Computed values

Within PBEsol, tetragonal NbNi in #123 (at the lattice parameters of NbPd) is found to have a N(E) within ~0.2 eV of E$_{F}$ of 0.997 states/eV per atom, a Fermi velocity averaged over the Fermi surface of 3.880 10⁵ m/s and a largest local spin magnetic moment μ$_{spin}$ of 0.000 μ_B.

orthorhombic Lu$_{2}$ZnNi$_{2}$ in #71 (-1.5% [100] uniaxial strain) was studied in HISS, where its N(E) within ~0.2 eV of E$_{F}$ equals 0.441 states/eV per atom, its strain-induced change in total energy equals 1.204 meV atom⁻¹ and its σ$_{uniaxial}$ (tensile > 0) equals -1.473 GPa.

Within HSE12s, V4ZnC2As in P-6m2 (+1.5% uniaxial strain along [11-20], other dimensions held) is found to have a N(E) within ~0.2 eV of E$_{F}$ of 0.411 states/eV per atom, a strain-induced change in total energy of 3.115 meV atom⁻¹ and a σ$_{uniaxial}$ (tensile > 0) of 5.452 GPa.

Within vdW-DF3-opt2, cubic HfAuCuIn in #216 is found to have a N(E) within ~0.2 eV of E$_{F}$ of 0.342 states/eV per atom.

Within PBEsol, cubic Pt$_{2}$Zn in #227 is found to have a N(E) within ~0.2 eV of E$_{F}$ of 0.970 states/eV per atom.

hexagonal Hf$_{2}$InO in #194 was studied in PBEsol, where its N(E) within ~0.2 eV of E$_{F}$ equals 0.630 states/eV per atom.

Within PBEsol, orthorhombic NiAg$_{3}$Cu$_{4}$ in #25 is found to have a N(E) within ~0.2 eV of E$_{F}$ of 0.312 states/eV per atom.

Within r2SCAN, CoNi5 in P-62m is found to have a N(E) within ~0.2 eV of E$_{F}$ of 1.317 states/eV per atom, a spin polarisation of the electronic states near the Fermi level of -77.93 %, a G$_{H}$ of 87.73 GPa, a Hill-averaged Young's modulus of 232.8 GPa, a C$_{11}$ of 363.2 GPa and a C$_{12}$ of 172.9 GPa.

Heusler MnCo$_{2}$Si in #225 was studied in LDA, where its N(E) within ~0.2 eV of E$_{F}$ equals 0.370 states/eV per atom, its Fermi velocity averaged over the Fermi surface equals 4.395 10⁵ m/s, its spin polarisation of the electronic states near the Fermi level equals 56.42 % and its largest local spin magnetic moment μ$_{spin}$ equals 2.850 μ_B. Experimentally, MnCo2Si (Fm-3m) has an ordered moment of 3.57 μB (Heusler, for Mn).

hexagonal CaRh$_{3}$Ge$_{2}$ in #191 (-3% [0001] uniaxial strain, lateral dimensions fixed) was studied in r2SCAN (remark: doubtful: the k-mesh, or the interpolation on it, may be too coarse), where its N(E) within ~0.2 eV of E$_{F}$ equals 0.284 states/eV per atom.

tetragonal InSn$_{3}$ in #122 was studied in rVV10, where its N(E) within ~0.2 eV of E$_{F}$ equals 0.450 states/eV per atom.

tetragonal Co$_{2}$MnPd in #129 was studied in MS1, where its N(E) within ~0.2 eV of E$_{F}$ equals 0.911 states/eV per atom, its spin polarisation of the electronic states near the Fermi level equals 17.03 % and its largest local spin magnetic moment μ$_{spin}$ equals 2.657 μ_B.

Within LDA, orthorhombic Cr$_{3}$P$_{4}$ in #71 is found to have a N(E) within ~0.2 eV of E$_{F}$ of 0.555 states/eV per atom.

Within SCAN, NbO in Pm-3m (+1.5% uniaxial strain along [111]) is found to have a N(E) within ~0.2 eV of E$_{F}$ of 0.335 states/eV per atom.

Within r2SCAN, rhombohedral HfTa$_{2}$VC$_{3}$ in #160 is found to have a N(E) within ~0.2 eV of E$_{F}$ of 0.699 states/eV per atom.

monoclinic GeWSSe$_{3}$ in #6 (at the lattice parameters of SnWSSe$_{3}$) was studied in HSE06, where its N(E) within ~0.2 eV of E$_{F}$ equals 0.178 states/eV per atom.

NbRu4Mo in C2/m was studied in r2SCAN, where its N(E) within ~0.2 eV of E$_{F}$ equals 1.142 states/eV per atom, its G$_{H}$ equals 82.92 GPa, its Hill-averaged Young's modulus equals 225.9 GPa, its ν (Hill average) equals 0.362, its longitudinal sound speed in the polycrystalline material equals 5.886 km/s and its polycrystalline shear wave velocity equals 2.736 km/s.

tetragonal Ba$_{5}$Si in #123 was studied in HSE06, where its N(E) within ~0.2 eV of E$_{F}$ equals 0.944 states/eV per atom.

Within PBEsol, Ta2Cr in I4/mmm (+1% uniaxial strain along [110]) is found to have a N(E) within ~0.2 eV of E$_{F}$ of 1.128 states/eV per atom, a Fermi velocity averaged over the Fermi surface of 3.933 10⁵ m/s, a strain-induced change in total energy of 0.263 meV atom⁻¹ and a σ$_{uniaxial}$ (tensile > 0) of 0.981 GPa.

Within LDA, tetragonal MgCdCo$_{2}$Ni$_{2}$In$_{2}$ in #115 (at 4 GPa) is found to have a N(E) within ~0.2 eV of E$_{F}$ of 0.522 states/eV per atom, a largest local spin magnetic moment μ$_{spin}$ of 0.000 μ_B and a spin polarisation of the electronic states near the Fermi level of 7.03 %.

Within WC, monoclinic ReFe in #12 is found to have a N(E) within ~0.2 eV of E$_{F}$ of 1.054 states/eV per atom and a Fermi velocity averaged over the Fermi surface of 3.375 10⁵ m/s.

tetragonal Au$_{4}$Cu in #139 was studied in r2SCAN, where its N(E) within ~0.2 eV of E$_{F}$ equals 0.283 states/eV per atom.

hexagonal NiCo$_{6}$Ge in #187 was studied in PBEsol, where its N(E) within ~0.2 eV of E$_{F}$ equals 1.171 states/eV per atom, its spin polarisation of the electronic states near the Fermi level equals -68.48 %, its largest local spin magnetic moment μ$_{spin}$ equals 1.437 μ_B, its E$_{MAE}$ (easy axis > 0) equals 0.009 meV atom⁻¹, its magnetocrystalline anisotropy constant K (K > 0 for an easy axis) equals 0.128 MJ/m³ and its orbital magnetic moment μ$_{L}$ of the most magnetic species equals 0.068 μ_B.

Pb3Ge2Sn in I-4m2 was studied in AM05, where its N(E) within ~0.2 eV of E$_{F}$ equals 0.258 states/eV per atom.

Ba2IrO4 in I4/mmm (+2% biaxial strain in the (001) plane, other dimensions held) was studied in rSCAN, where its N(E) within ~0.2 eV of E$_{F}$ equals 0.578 states/eV per atom.

Within optPBE-vdW, monoclinic Ti$_{3}$Co$_{2}$NiSi$_{3}$ in #8 (biaxially strained by +0.75% in the (001) plane) is found to have a N(E) within ~0.2 eV of E$_{F}$ of 0.632 states/eV per atom.

monoclinic AgCu$_{4}$NiSn$_{2}$ in #6 (biaxially strained by +2% in the (010) plane) was studied in PBEsol, where its N(E) within ~0.2 eV of E$_{F}$ equals 0.395 states/eV per atom, its strain-induced change in total energy equals 5.270 meV atom⁻¹ and its mean in-plane stress σ$_{∥}$ (positive = tensile) equals 2.910 GPa.

Sr2Zn3Ga4Si in P-4m2 (+0.8% biaxial strain in the (001) plane) was studied in PBEsol (remark: doubtful), where its N(E) within ~0.2 eV of E$_{F}$ equals 0.276 states/eV per atom and its strain-induced change in total energy equals 0.626 meV atom⁻¹.

Sc2ZrTaN4 in P2/m (+2.25% uniaxial strain along [001]) was studied in PBEsol, where its N(E) within ~0.2 eV of E$_{F}$ equals 0.268 states/eV per atom, its strain-induced change in total energy equals 6.548 meV atom⁻¹ and its σ$_{uniaxial}$ (tensile > 0) equals 8.514 GPa.

Within r2SCAN, tetragonal NbRh$_{2}$Zn in #139 (shear strain of +5.4% between the [001] and [110] directions) is found to have a N(E) within ~0.2 eV of E$_{F}$ of 0.359 states/eV per atom, a Fermi velocity averaged over the Fermi surface of 5.747 10⁵ m/s, a strain-induced change in total energy of 14.42 meV atom⁻¹ and a σ$_{shear}$ of 5.831 GPa.

Within r2SCAN+D3(BJ), hexagonal Ti$_{3}$Se$_{4}$Te$_{2}$ in #187 (at the lattice parameters of Mo$_{3}$Se$_{4}$Te$_{2}$) is found to have a N(E) within ~0.2 eV of E$_{F}$ of 0.575 states/eV per atom.

Within PBEsol, orthorhombic ZrGa in #63 (at the lattice parameters of ZrSi) is found to have a N(E) within ~0.2 eV of E$_{F}$ of 0.602 states/eV per atom and a Fermi velocity averaged over the Fermi surface of 4.144 10⁵ m/s.